Calculated properties

| Compound | Space group | System | Theory | Result |
|---|---|---|---|---|
| C14H14N4O4 | P-1 | +3% biaxial strain in the (100) plane | HSE06+D3 | cell parameter a 4.527 angstrom; cell parameter along the b axis 9.007 angstrom; c 9.220 angstrom; density ρ 1.443 g/cm^3; average nearest-neighbour interatomic distance 1.134 angstrom; shortest N–neighbor distance in the first coordination shell 1.246 angstrom |
| YAg2Ga2 | I4/mmm | pressurized to 10 GPa | HSE06 | D(E) averaged from about 0.2 eV below to about 0.2 eV above E_F 0.371 states/eV per atom |